With r2SCAN, we obtain for AlVO3 (R-3) a mass per unit volume of 4.51 g cm⁻³, a decomposition energy (negative if stable) of 33 meV atom⁻¹ and a cohesive energy of 6.31 eV/atom.
Calculations on BiSbTe3 (#160) with rev-vdW-DF2 yield a mass per unit volume of 7.01 g cm⁻³ and a decomposition energy (negative if stable) of 1 meV atom⁻¹.
Calculations on ZrNiCd (#63) with r2SCAN yield a mass per unit volume of 8.11 g cm⁻³, a decomposition energy (negative if stable) of -18 meV atom⁻¹, a cohesive energy of 4.17 eV/atom and an electronic density of states at the Fermi level N(EF) of 0.39 per eV per atom.
Calculations on Si63C (#215) (without spin polarization) with HSE06 yield a mass per unit volume of 2.34 g cm⁻³.
With r2SCAN+rVV10, we obtain for AgS2 (#14) a mass per unit volume of 4.31 g cm⁻³, a decomposition energy (negative if stable) of 146 meV atom⁻¹ and a cohesive energy of 3.05 eV/atom.
Calculations on TaRu2 (#164) with r2SCAN yield a mass per unit volume of 14.13 g cm⁻³, a decomposition energy (negative if stable) of 151 meV atom⁻¹, a cohesive energy of 7.06 eV/atom and an electronic density of states at the Fermi level N(EF) of 0.89 per eV per atom.
With r2SCAN, we obtain for Sc2Fe3Ga4 (Cmc21) a mass per unit volume of 6.39 g cm⁻³, a decomposition energy (negative if stable) of 113 meV atom⁻¹, a cohesive energy of 4.03 eV/atom and an electronic density of states at the Fermi level N(EF) of 0.42 per eV per atom.
With r2SCAN, we obtain for double perovskite Ca2MnReO6 a mass per unit volume of 5.93 g cm⁻³, a decomposition energy (negative if stable) of 5 meV atom⁻¹ and a cohesive energy of 5.71 eV/atom.
Calculations on LuScSiO5 (#15) with r2SCAN yield a mass per unit volume of 5.46 g cm⁻³, a decomposition energy (negative if stable) of 36 meV atom⁻¹ and a cohesive energy of 6.97 eV/atom.
With r2SCAN, we obtain for Li2B (Cmcm) a mass per unit volume of 1.01 g cm⁻³, a decomposition energy (negative if stable) of 31 meV atom⁻¹, a cohesive energy of 3.25 eV/atom and an electronic density of states at the Fermi level N(EF) of 0.27 per eV per atom.
Calculations on V5Sb4 (#87) with r2SCAN yield a mass per unit volume of 6.68 g cm⁻³, a decomposition energy (negative if stable) of 65 meV atom⁻¹, a cohesive energy of 3.94 eV/atom and an electronic density of states at the Fermi level N(EF) of 0.31 per eV per atom.
With r2SCAN+rVV10, we obtain for Hg7In32IrSe24 (P1) a mass per unit volume of 6.58 g cm⁻³, a decomposition energy (negative if stable) of 105 meV atom⁻¹, a cohesive energy of 2.94 eV/atom and an electronic density of states at the Fermi level N(EF) of 0.10 per eV per atom.
With r2SCAN+rVV10, we obtain for Ga8Ge (Fmmm) a mass per unit volume of 6.51 g cm⁻³, a decomposition energy (negative if stable) of 123 meV atom⁻¹, a cohesive energy of 3.02 eV/atom and an electronic density of states at the Fermi level N(EF) of 0.39 per eV per atom.
Calculations on Ac2SnTe (I41/amd) with r2SCAN+rVV10 yield a mass per unit volume of 7.48 g cm⁻³, a decomposition energy (negative if stable) of -16 meV atom⁻¹, a cohesive energy of 4.82 eV/atom and an electronic density of states at the Fermi level N(EF) of 0.14 per eV per atom.
Calculations on MgBe2N2 (#164) with r2SCAN yield a mass per unit volume of 3.09 g cm⁻³, a decomposition energy (negative if stable) of -93 meV atom⁻¹ and a cohesive energy of 4.99 eV/atom.
Calculations on TlTaWO6 (Ima2) with r2SCAN+rVV10 yield a mass per unit volume of 7.92 g cm⁻³, a decomposition energy (negative if stable) of -16 meV atom⁻¹ and a cohesive energy of 6.49 eV/atom.
With r2SCAN, we obtain for Ta2Co21B6 (Fm-3m) a mass per unit volume of 9.69 g cm⁻³, a decomposition energy (negative if stable) of 10 meV atom⁻¹, a cohesive energy of 5.46 eV/atom and an electronic density of states at the Fermi level N(EF) of 0.72 per eV per atom.
With r2SCAN, we obtain for Ca2TiO4 (#139) a mass per unit volume of 3.69 g cm⁻³, a decomposition energy (negative if stable) of 44 meV atom⁻¹ and a cohesive energy of 6.22 eV/atom.
With r2SCAN, we obtain for Mg3TaPt12 (#123) a mass per unit volume of 17.68 g cm⁻³, a decomposition energy (negative if stable) of 4 meV atom⁻¹, a cohesive energy of 5.75 eV/atom and an electronic density of states at the Fermi level N(EF) of 0.71 per eV per atom.
With r2SCAN, we obtain for Li3BaGe2 (#12) a mass per unit volume of 3.97 g cm⁻³, a decomposition energy (negative if stable) of 50 meV atom⁻¹, a cohesive energy of 2.87 eV/atom and an electronic density of states at the Fermi level N(EF) of 0.28 per eV per atom.
Calculations on Ca2TaVO6 (#11) with r2SCAN+U yield a mass per unit volume of 5.79 g cm⁻³ and a decomposition energy (negative if stable) of 14 meV atom⁻¹.
With r2SCAN+rVV10, we obtain for BaB2Se6 (Cmce) a mass per unit volume of 4.71 g cm⁻³, a decomposition energy (negative if stable) of 5 meV atom⁻¹ and a cohesive energy of 4.14 eV/atom.
With r2SCAN, we obtain for Ti3Sn2O10 (#35) a mass per unit volume of 5.40 g cm⁻³, a decomposition energy (negative if stable) of 36 meV atom⁻¹ and a cohesive energy of 5.97 eV/atom.
Calculations on Lu(ClO4)3·3H2O (#2) with r2SCAN+rVV10 yield a mass per unit volume of 3.19 g cm⁻³, a decomposition energy (negative if stable) of 59 meV atom⁻¹ and a cohesive energy of 3.42 eV/atom.
With r2SCAN+U+rVV10, we obtain for Ni7TiO16 (#164) a mass per unit volume of 5.01 g cm⁻³ and a decomposition energy (negative if stable) of 199 meV atom⁻¹.
Calculations on ZnC4N2H14Cl4 (#14) with r2SCAN+D4 yield a mass per unit volume of 1.97 g cm⁻³ and a decomposition energy (negative if stable) of 59 meV atom⁻¹.
Calculations on Ti3InO (#63) (without spin polarization) with r2SCAN yield a mass per unit volume of 6.13 g cm⁻³, a cohesive energy of 5.13 eV/atom and an electronic density of states at the Fermi level N(EF) of 0.529 per eV per atom.
With r2SCAN+rVV10, we obtain for palmierite-type Sr3(PO4)2 a mass per unit volume of 4.59 g cm⁻³, a decomposition energy (negative if stable) of -63 meV atom⁻¹ and a cohesive energy of 5.97 eV/atom. In experiments on it, the density is 4.53 g/cm³ (trigonal).
With r2SCAN+rVV10, we obtain for Sr2Ag2Sn3 (#63) a mass per unit volume of 6.53 g cm⁻³, a decomposition energy (negative if stable) of 6 meV atom⁻¹, a cohesive energy of 3.47 eV/atom and an electronic density of states at the Fermi level N(EF) of 0.36 per eV per atom.
Calculations on MgZr2O5 (#63) with r2SCAN yield a mass per unit volume of 4.42 g cm⁻³, a decomposition energy (negative if stable) of 54 meV atom⁻¹ and a cohesive energy of 6.91 eV/atom.
With r2SCAN, we obtain for La8Ga2Ti2O19 (#2) a mass per unit volume of 5.57 g cm⁻³, a decomposition energy (negative if stable) of 6 meV atom⁻¹ and a cohesive energy of 6.69 eV/atom.
Calculations on RbPaF6 (#67) with r2SCAN+rVV10 yield a mass per unit volume of 4.85 g cm⁻³, a decomposition energy (negative if stable) of 123 meV atom⁻¹ and a cohesive energy of 5.42 eV/atom.